Computed values

Crystal  System  Theory  Remark  Result
clean Si(001)-2×1, strained by −3.0% in its plane  reaction GeH4(g) → GeH3* + H* (dissociative adsorption) at the two atoms of one dimer (bare Si and bare Si), 2.22 nm² cell  HSE06-D3(BJ)//r²SCAN+rVV10  r2SCAN+rVV10 missed its lab check on barriers  ΔE‡ (from the adsorbed state) 0.41 eV; ΔE‡ measured from the infinitely separated reactants -0.16 eV; Ea,rev 2.26 eV
OH-terminated amorphous SiO2 (4.1 OH/nm²)  reaction O-Si(nPr)Cl2* + H2O → O-Si(nPr)Cl(OH)* + HCl (co-reactant's ligand exchange; following O-H* + Si(nPr)Cl3 → O-Si(nPr)Cl2* + HCl; the grafted Si is bonded to one O of the surface), 1.45 nm² cell  ωB97M-V//r²SCAN+rVV10  r2SCAN+rVV10 missed its lab check on barriers; a lower path may exist; one patch of a glass that a learned potential made  ΔE‡ (from the adsorbed state) 0.83 eV; ΔE‡ measured from the infinitely separated reactants 0.31 eV; barrier for the back reaction of the adsorbed products 0.66 eV